With revTPSS, we obtain for monoclinic Pb2Cd2AsP2Sb (space group C2, #5) a near-Fermi-level density of states (DOS, window half-width ≈ 0.2 eV) of 0.053 states/eV per atom.
With DFT (LDA), we obtain for cubic IrV (space group Pm-3m, #221) a near-Fermi-level density of states (DOS, window half-width ≈ 0.2 eV) of 2.094 states/eV per atom, an average Fermi velocity of 2.741 10⁵ m/s, a spin polarization near the Fermi level of 14.84 % and a largest on-site spin moment of 0.748 μ_B.
Calculations on Sc4CB (space group P2/m) (on the lattice of Sc4CN) with DFT-HSE06 yield a near-Fermi-level density of states (DOS, window half-width ≈ 0.2 eV) of 0.595 states/eV per atom.
With DFT-HSE06, we obtain for cubic Fe4YMg (space group F-43m, #216) a near-Fermi-level density of states (DOS, window half-width ≈ 0.2 eV) of 0.406 states/eV per atom, a spin polarization near the Fermi level of 8.68 %, a G_Hill of 49.28 GPa, an isotropic Young's modulus in the Voigt–Reuss–Hill (VRH) scheme of 122.9 GPa, an elastic stiffness constant C11 of 132.4 GPa and an elastic stiffness constant C12 of 55.39 GPa.
Calculations on orthorhombic Zn2Cu3Y (space group Cmmm, #65) with DFT-HSE06 yield a near-Fermi-level density of states (DOS, window half-width ≈ 0.2 eV) of 0.466 states/eV per atom.
Calculations on tetragonal Cu3RhTi4 (space group P4mm, #99) with WC yield a near-Fermi-level density of states (DOS, window half-width ≈ 0.2 eV) of 0.673 states/eV per atom.
Calculations on orthorhombic Cd5Se3Te2 (space group Immm, #71) with r2SCAN+rVV10 yield a near-Fermi-level density of states (DOS, window half-width ≈ 0.2 eV) of 0.177 states/eV per atom.
Calculations on trigonal Ge3Si2C (space group P3m1, #156) (+2.4% biaxial strain in the (11-20) plane) with DFT-HSE06 yield a near-Fermi-level density of states (DOS, window half-width ≈ 0.2 eV) of 0.042 states/eV per atom.
Calculations on tetragonal CoW2Ta2 (space group I4/mmm, #139) with LDA (VWN) (remark: not the ground state) yield a near-Fermi-level density of states (DOS, window half-width ≈ 0.2 eV) of 1.094 states/eV per atom and a largest on-site spin moment of 0.001 μ_B.
With SCAN, we obtain for orthorhombic IrVZr (space group Imma, #74) a near-Fermi-level density of states (DOS, window half-width ≈ 0.2 eV) of 0.682 states/eV per atom.
With DFT (LDA), we obtain for TaW2Mo (space group Immm) (at 8 GPa) a near-Fermi-level density of states (DOS, window half-width ≈ 0.2 eV) of 0.389 states/eV per atom and an average Fermi velocity of 8.232 10⁵ m/s.
With LAK, we obtain for trigonal AgB (space group P-3m1, #164) (on the lattice of PtB) a near-Fermi-level density of states (DOS, window half-width ≈ 0.2 eV) of 0.341 states/eV per atom and an average Fermi velocity of 7.375 10⁵ m/s.
With DFT-PBEsol, we obtain for hexagonal Sc2HfB6 (space group P6/mmm, #191) a near-Fermi-level density of states (DOS, window half-width ≈ 0.2 eV) of 0.225 states/eV per atom, a G_Hill of 224.5 GPa, an isotropic Young's modulus in the Voigt–Reuss–Hill (VRH) scheme of 503.1 GPa, an elastic stiffness constant C11 of 551.4 GPa, an elastic stiffness constant C12 of 54.42 GPa and an elastic stiffness constant C13 of 92.04 GPa.
With DFT (LDA), we obtain for orthorhombic RhV (space group Cmmm, #65) (-0.8% uniaxial strain along [001]) a near-Fermi-level density of states (DOS, window half-width ≈ 0.2 eV) of 0.808 states/eV per atom, an average Fermi velocity of 2.863 10⁵ m/s, an E(ε) − E(0) of 1.083 meV per atom and a uniaxial stress (+ tensile, − compressive) of -2.937 GPa.
Calculations on rhombohedral GaVO2 (space group R-3m, #166) with PBEsol+SOC yield a near-Fermi-level density of states (DOS, window half-width ≈ 0.2 eV) of 0.665 states/eV per atom.
Calculations on Y3Mg2Al (space group P4/mmm) with rev-vdW-DF2 yield a near-Fermi-level density of states (DOS, window half-width ≈ 0.2 eV) of 0.925 states/eV per atom.